DFT results

rhombohedral ordered Ge0.9Si0.1 [R3m, No. 160], sheared by +2.25% between the [1-100] and [0001] axes by GFN1-xTB (tight binding) => strain-induced change in total energy 1.163 meV per atom, shear stress τ 0.676 GPa